Simulation summary

Ta5HfC6 in P-3m1, neutral carbon vacancy (site 2 of 3), 48-atom host supercell; HSE06; density of states N(E) averaged over approximately E_F ± 0.4 eV 0.253 states/eV per atom